Simulation summary

According to HSEsol, ordered Hf₀.₂₅Zr₀.₂₅Ti₀.₅O₂ [Pm] (biaxial ε_∥ = +1.6%, (001) plane) has a theoretical E_g (direct) of 4.870 eV. At the SevenNet-l3i5 (machine-learned potential) level, rock-salt ZnO [Fm-3m] (+2% biaxial strain in the (111) plane, other dimensions held) shows an E_strained − E_unstrained of 9.758 meV/atom and an average in-plane stress (tensile positive) of 7.439 GPa. At the PBE0@PBE level, NaAuF₄ [I4/mcm] (biaxial ε_∥ = +1%, (110) plane) shows a theoretical electronic band gap of 4.88 eV. According to r2SCAN+D3(BJ), K₂SrH₂Br₂ [P4/mmm] (at 8 GPa) has a V/N of 23.5 Å^3/atom. At the SevenNet-0 (machine-learned potential) level, IrCo₃Si₈ [R3̄m] (at 7.5 GPa) shows a V/N of 13.0 Å^3/atom. At the PET-OMat-S (machine-learned potential) level, Ir4GeSi3 [Pm] shows a V/N of 14.9 Å^3/atom. At the PBEsol level, CsCl-type LuAu shows a compression modulus of 107 GPa. According to r2SCAN+rVV10, Ba₂TiPbO₆ [P4/mmm] has a theoretical E_g (direct) of 1.222 eV.